compound	space group	case	method	remark	formation energy per atom [eV/atom]
monoclinic Bi<sub>5</sub>SbSe<sub>3</sub>Te<sub>6</sub>	Cm	nanosheet, 1 ML	rVV10	-	-0.18
monoclinic CuAsF<sub>5</sub>	C2/c	nanosheet, 1 ML	SevenNet-0+D3(BJ) (machine-learned potential)	not the ground state	-1.70
Sc3As2S	C2/c	-	vdW-DF-cx	doubtful: it includes the strain energy of another functional's geometry	-1.74
Ca2In3	Fdd2	-	MS-PBEl	doubtful: it includes the strain energy of another functional's geometry	-0.46